Compound & Space group & Case & Method & Remark & Isotropic HFCC of ²⁹Si [MHz] & A$_{dip}$(²⁹Si) (A∥ = A$_{iso}$ + 2A_dip) [MHz] \\
\hline
diamond cubic Si & Fd$\bar{3}$m & C-Sn pair (C$_{i}$–Sn$_{Si}$), charge -1, spin 1/2, about Cs symmetry, nucleus: Si with 4 Si at 2.35 to 2.36 Å, 4.17 Å from the atom with the most spin & PBEsol on HSE06 geometries & probably depends on the cell's size; the isotropic part lacks core polarization & -29.5 & -0.14 \\